* N-decorated O vacancy near the interface of amorphous SiO2 on amorphous InGaZnO4, 1.3 Å into the amorphous InGaZnO4 from interface 1: HSE06 hybrid DFT (remark: one site in one model; a lower structure may be missing; the passivant doesn't stay bonded at the defect; includes a wider rearrangement of the stack; an unsure charge correction; not checked against measurements) DFT reaction energy of passivation against N2 molecules, EF at mid-gap in amorphous InGaZnO4 (negative values exothermic) 2.56 eV, passivation reaction energy with NH3 as source and 3/2 H2 as by-product, EF at mid-gap of amorphous InGaZnO4 (negative if exothermic) 3.67 eV
* N-decorated O vacancy near the interface of amorphous Al2O3 on amorphous InGaZnO4, 1.5 Å into the amorphous InGaZnO4 from interface 1: HSE06 hybrid DFT (remark: one site in one model; a nearby site is lower; a lower state of another sort isn't counted; a lower structure may be missing; the passivant doesn't stay bonded at the defect; the defect moves or rebonds away from this site; its depth differs with its charge; not checked against measurements) DFT reaction energy of passivation against N2 molecules, EF at mid-gap in amorphous InGaZnO4 (negative values exothermic) 1.54 eV, passivation reaction energy with NH3 as source and 3/2 H2 as by-product, EF at mid-gap of amorphous InGaZnO4 (negative if exothermic) 2.65 eV